Computed values

H2 adsorbed on Cu2O(100) with 5.6 bridging OH per nm² (a model of copper's native oxide), carrying the product of O-H* + RuO4 → O-RuO3(OH)* (1.43 nm² cell) was studied in transition-state theory on r2SCAN+rVV10 (remark: not checked against measurements; the precursor's own reaction is doubtful), where its Arrhenius activation energy for molecular desorption (250 °C) equals 0.01 eV, its log10 of the prefactor of molecular desorption in s⁻¹ at 250 °C equals 13.0, its log10(k_des/s⁻¹) for molecular desorption at 150 °C equals 12.9, its log10(k_des/s⁻¹) for molecular desorption at 250 °C equals 12.9, its log10(k_des/s⁻¹) for molecular desorption at 350 °C equals 12.9 and its log10(k_des/s⁻¹) for molecular desorption at 450 °C equals 12.9.